Computed values

## B2 AlCo (space group Pm-3m)
GGA-PBEsol results
density of states within about 0.2 eV of the Fermi level: 0.500 states/eV per atom
mean Fermi velocity: 3.054 10⁵ m/s